Calculated properties

Within PBEsol on HSE06 geometries, a substitutional B impurity at the Al site complexed with a substitutional B impurity at the Al site in 2H-AlN (charge state +1, total spin 1/2, approximate point group C1) is found to have a net spin on all the Al atoms of 0.03 electrons, a net spin on all the B atoms of 0.00 electrons and a net spin on all the N atoms of 0.97 electrons.